Computed values

[rVV10] C18H19Br2FeN6O3S2 [Cc] (remark: doubtful: the run may have ended in a false, metastable or unconverged electronic or spin state): bulk modulus B0 = 14 GPa
[PET-OMat-S+D3(BJ) (machine-learned potential)] SiSe2 [P-3m1]: bulk modulus B0 = 52 GPa
[SG4] BiNa2Tl [Pmmn]: bulk modulus B0 = 24 GPa
[MACE-MPA-0 (machine-learned potential)] AlCuLuBaO5 [P4mm]: bulk modulus B0 = 107 GPa
[MACE-MPA-0 (machine-learned potential)] Fe7Zr4Ge6 [Im-3m]: bulk modulus B0 = 136 GPa
[PET-MAD-S 1.6 (machine-learned potential)] Rb2CdPb [Cmcm], on the lattice of Cs2CdPb: bulk modulus B0 = 7 GPa
[r²SCAN] Sc4PtNi2Sn [R-3m]: bulk modulus B0 = 112 GPa
[GGA-PBEsol] Hg3CdTe4 [R3m]: bulk modulus B0 = 42 GPa
[GGA-PBEsol] NiCo10Fe [Pmm2]: bulk modulus B0 = 237 GPa
[GGA-PBEsol] CrCoSc2O6 [R-3]: bulk modulus B0 = 173 GPa
[PBEsol+U+SOC] Al3CuP2Se2 [P-4m2]: bulk modulus B0 = 78 GPa
[PET-OMat-S (machine-learned potential)] Sn2In3Ag3Cu4 [R3m]: bulk modulus B0 = 65 GPa
[MACE-MPA-0 (machine-learned potential)] Mg3Cd3SSe5 [Cm]: bulk modulus B0 = 44 GPa
[PET-MAD-S 1.6 (machine-learned potential)] ZnCa4S5 [R-3m]: bulk modulus B0 = 66 GPa
[PET-OMat-S (machine-learned potential)] Al2NiPt2Ru3 [P4/mmm]: bulk modulus B0 = 218 GPa
[MACE-MPA-0 (machine-learned potential)] Ir6WMoGe8 [R3]: bulk modulus B0 = 65 GPa
[PET-OMat-S (machine-learned potential)] NiPdCoFe3 [P3m1]: bulk modulus B0 = 168 GPa
[PBEsol+U] Cd2UP2O10 [C2/m]: bulk modulus B0 = 72 GPa
[r²SCAN] MnGe2 [I4/mmm] (remark: doubtful): bulk modulus B0 = 45 GPa
[PET-OMat-S (machine-learned potential)] Ga6InN7 [R3m]: bulk modulus B0 = 155 GPa
[HISS] Cu2NbMg [Fm-3m]: bulk modulus B0 = 130 GPa
[r²SCAN] MnCu2Ga [Fm-3m], started as Fm-3m: bulk modulus B0 = 130 GPa
[HSE] HfCdN2 [P3m1]: bulk modulus B0 = 182 GPa
[PET-OMat-S (machine-learned potential)] Ni6TaSi [P4/mmm]: bulk modulus B0 = 219 GPa